First-principles data

Calculations on AgGaSeTe in Cc (-1.2% biaxial strain in the (001) plane) with PBEsol yield a cell parameter a of 8.513 Å, a unit cell dimension b of 8.514 Å, a unit-cell edge length c of 7.197 Å, a density of 5.962 g/cm3, a mean nearest-neighbour (NN) spacing of 2.522 Å and a distance from selenium to the closest atom in its first coordination shell of 2.438 Å. With MACE-MPA-0 (machine-learned potential), we obtain for Pb3SeTe2 in C2/m (C2/m order) a formation energy per atom of -0.47 eV per atom. Calculations on Si3Ge2Sn in P3m1 (+1.2% biaxial strain in the (0001) plane) with PET-OMat-S (machine-learned potential) (remark: without LO-TO splitting) yield a highest optical phonon frequency at Γ of 419 cm⁻¹. Calculations on PdCo$_{3}$ in Fm$\bar{3}$m with PET-OMat-S (machine-learned potential) yield a formation energy per atom of 0.18 eV per atom. Calculations on Ga$_{5}$AlAs$_{5}$Bi in P3m1 with GFN1-xTB (tight binding) yield a bulk modulus K of 51 GPa. Calculations on Ta$_{8}$C$_{5}$ in R$\bar{3}$m with SevenNet-l3i5 (machine-learned potential) yield a formation energy per atom of -0.60 eV per atom. In experiments on In (I4/mmm), the density is 7.31 g/cm³ (A6, 298 K) and a = 3.25, c = 4.95 Å (tetragonal, 298 K). With PBE, we obtain for body-centered tetragonal In a density of 6.951 g/cm3, a mean nearest-neighbour (NN) spacing of 3.345 Å, a cell parameter a of 3.345 Å, a unit-cell edge length c of 4.903 Å and a shortest interatomic distance involving In of 3.345 Å. With PET-OMAD-S (machine-learned potential), we obtain for In$_{2}$Al$_{2}$P$_{3}$Sb in Cmm2 a bulk modulus K of 65 GPa.